silver thioaluminate (R-3m), (11-20) surface plane, 12.3 Å film by PBEsol → ionization potential (IP) 5.84 eV
SnSi6C2Ge5 (P1), neutral Si vacancy defect (VSi) (site 2 of 6), 28-atom cell, from the pure elements by PET-MAD-S 1.6 (machine-learned potential) (remark: doubtful: a label or description may not fit the structure that was computed) → formation enthalpy 0.89 eV